Crystal & Space group & Case & Method & Remark & Distance from Ta to P (the 4 nearest P) [Å] & Stretching force constant between Ta and P (the 4 nearest P) [eV/Å²] \\
\hline
zinc-blende AlP & F-43m & Ta on Al's site, charge +2 & GGA-PBEsol & from a small supercell, whose images affect the defect strongly & 2.39 & 11.3 \\